DFT results

| crystal | space group | theory | remark | result |
|---|---|---|---|---|
| ordered BaZn$_{0.5}$Cd$_{0.5}$ | Fm$\bar{3}$m, cubic | DFT-PBEsol | - | average volume per atom 34.1 A^3/atom |
| HfIr$_{6}$Pt$_{3}$Zr$_{2}$ | C2/m, monoclinic | rev-vdW-DF2 | doubtful: it includes the strain energy of another functional's geometry | E$_{f}$ -0.88 eV per atom |